First-principles data

Task: estimate the r2SCAN result for Zn3Al2S6 in R3, no. 146 (remark: signs depend on the cell's orientation).
Answer: second harmonic generation (SHG) coefficient d33 4.59 pm/V, second harmonic generation (SHG) coefficient d31 -3.34 pm/V, second harmonic generation (SHG) coefficient d11 -1.21 pm/V and second harmonic generation (SHG) coefficient d22 -0.14 pm/V

Task: estimate the r2SCAN result for RbAs in P212121, no. 19 (remark: signs depend on the cell's orientation).
Answer: second harmonic generation (SHG) coefficient d14 -4.84 pm/V

Q: What does r2SCAN give for MgCd2Se2S in Cmc21 (remark: signs depend on the cell's orientation)?
A: The second harmonic generation (SHG) coefficient d33 is 12.5 pm/V, the second harmonic generation (SHG) coefficient d32 is -6.53 pm/V and the second harmonic generation (SHG) coefficient d31 is -6.18 pm/V.

Q: What does r2SCAN give for BaGaAsO in P63mc, no. 186 (remark: signs depend on the cell's orientation)?
A: The second harmonic generation (SHG) coefficient d31 is -1.51 pm/V and the second harmonic generation (SHG) coefficient d33 is -1.26 pm/V.

Q: What does r2SCAN give for AgInSnTe4 in I-4, no. 82 (remark: signs depend on the cell's orientation)?
A: The second harmonic generation (SHG) coefficient d14 is 204 pm/V and the second harmonic generation (SHG) coefficient d31 is -104 pm/V.

Q: What does r2SCAN give for ZnAl2Se3S in P1, no. 1 (remark: signs depend on the cell's orientation)?
A: The second harmonic generation (SHG) coefficient d14 is -12.2 pm/V, the second harmonic generation (SHG) coefficient d31 is 1.70 pm/V, the second harmonic generation (SHG) coefficient d23 is -1.31 pm/V, the second harmonic generation (SHG) coefficient d32 is -1.04 pm/V, the second harmonic generation (SHG) coefficient d33 is -0.97 pm/V and the second harmonic generation (SHG) coefficient d22 is -0.78 pm/V.

Q: What does r2SCAN give for Ba2MgSbAs in Cmc21, no. 36 (remark: signs depend on the cell's orientation)?
A: The second harmonic generation (SHG) coefficient d32 is -17.0 pm/V, the second harmonic generation (SHG) coefficient d33 is 8.75 pm/V and the second harmonic generation (SHG) coefficient d31 is 1.32 pm/V.

Q: What does r2SCAN give for Mg2HgZnS4 in I-42m, no. 121 (remark: signs depend on the cell's orientation)?
A: The second harmonic generation (SHG) coefficient d14 is -10.9 pm/V.

Q: What does r2SCAN give for BaY6Si3B6O24F2 in P3m1, no. 156 (remark: signs depend on the cell's orientation)?
A: The second harmonic generation (SHG) coefficient d33 is 3.58 pm/V, the second harmonic generation (SHG) coefficient d31 is -1.87 pm/V and the second harmonic generation (SHG) coefficient d22 is 0.38 pm/V.

Task: estimate the r2SCAN result for AgGaSnSe4 in I-4, no. 82 (remark: signs depend on the cell's orientation).
Answer: second harmonic generation (SHG) coefficient d14 59.5 pm/V and second harmonic generation (SHG) coefficient d31 -11.5 pm/V

Q: What does r2SCAN give for SrMg2BiSb in P3m1 (remark: signs depend on the cell's orientation)?
A: The second harmonic generation (SHG) coefficient d33 is -17.6 pm/V, the second harmonic generation (SHG) coefficient d22 is -4.47 pm/V and the second harmonic generation (SHG) coefficient d31 is -2.87 pm/V.

Task: estimate the r2SCAN result for ThRhSb in F-43m (remark: signs depend on the cell's orientation).
Answer: second harmonic generation (SHG) coefficient d14 -109 pm/V

Q: What does r2SCAN give for ZrTi2O6 in P1, no. 1 (remark: signs depend on the cell's orientation)?
A: The second harmonic generation (SHG) coefficient d14 is -1.14 pm/V, the second harmonic generation (SHG) coefficient d33 is 0.41 pm/V, the second harmonic generation (SHG) coefficient d22 is 0.31 pm/V, the second harmonic generation (SHG) coefficient d12 is 0.24 pm/V, the second harmonic generation (SHG) coefficient d16 is 0.20 pm/V and the second harmonic generation (SHG) coefficient d31 is 0.18 pm/V.

Task: estimate the r2SCAN result for LiPN2 in I-42d (remark: signs depend on the cell's orientation).
Answer: second harmonic generation (SHG) coefficient d14 3.09 pm/V

Q: What does r2SCAN give for RbZnP3O9 in R32, no. 155 (remark: signs depend on the cell's orientation)?
A: The second harmonic generation (SHG) coefficient d11 is -0.41 pm/V.

Task: estimate the r2SCAN result for half-Heusler TiRhSb in F-43m, no. 216 (remark: signs depend on the cell's orientation).
Answer: second harmonic generation (SHG) coefficient d14 13.1 pm/V

Task: estimate the r2SCAN result for Mg2AlSbO6 in R3, no. 146 (remark: signs depend on the cell's orientation).
Answer: second harmonic generation (SHG) coefficient d33 -1.58 pm/V, second harmonic generation (SHG) coefficient d22 0.96 pm/V, second harmonic generation (SHG) coefficient d11 0.62 pm/V and second harmonic generation (SHG) coefficient d31 0.00 pm/V

Task: estimate the r2SCAN result for Ba(ClO3)2 in Fdd2, no. 43 (remark: signs depend on the cell's orientation).
Answer: second harmonic generation (SHG) coefficient d33 0.70 pm/V, second harmonic generation (SHG) coefficient d32 -0.07 pm/V and second harmonic generation (SHG) coefficient d31 0.02 pm/V

Task: estimate the r2SCAN result for AgAlP2S6 in C2, no. 5 (remark: signs depend on the cell's orientation).
Answer: second harmonic generation (SHG) coefficient d16 -18.8 pm/V, second harmonic generation (SHG) coefficient d22 17.1 pm/V, second harmonic generation (SHG) coefficient d23 -1.02 pm/V and second harmonic generation (SHG) coefficient d14 -0.13 pm/V

Task: estimate the r2SCAN result for c-BN (remark: signs depend on the cell's orientation).
Answer: second harmonic generation (SHG) coefficient d14 2.47 pm/V

Q: What does r2SCAN give for Ba3Ti2O7 in Fmm2, no. 42 (remark: signs depend on the cell's orientation)?
A: The second harmonic generation (SHG) coefficient d33 is 10.9 pm/V, the second harmonic generation (SHG) coefficient d32 is 5.06 pm/V and the second harmonic generation (SHG) coefficient d31 is 2.02 pm/V.

Q: What does r2SCAN give for YSnF7 in P21, no. 4 (remark: signs depend on the cell's orientation)?
A: The second harmonic generation (SHG) coefficient d22 is 0.11 pm/V, the second harmonic generation (SHG) coefficient d23 is -0.08 pm/V, the second harmonic generation (SHG) coefficient d14 is -0.05 pm/V and the second harmonic generation (SHG) coefficient d16 is -0.02 pm/V.

Q: What does r2SCAN give for BaTaVO6 in P3, no. 143 (remark: signs depend on the cell's orientation)?
A: The second harmonic generation (SHG) coefficient d11 is 6.16 pm/V, the second harmonic generation (SHG) coefficient d22 is -5.97 pm/V, the second harmonic generation (SHG) coefficient d33 is 3.19 pm/V and the second harmonic generation (SHG) coefficient d31 is -3.17 pm/V.

Task: estimate the r2SCAN result for Ag3Cu3P2S8 in P1, no. 1 (remark: signs depend on the cell's orientation).
Answer: second harmonic generation (SHG) coefficient d22 5.31 pm/V, second harmonic generation (SHG) coefficient d16 -2.18 pm/V, second harmonic generation (SHG) coefficient d33 1.95 pm/V and second harmonic generation (SHG) coefficient d14 0.43 pm/V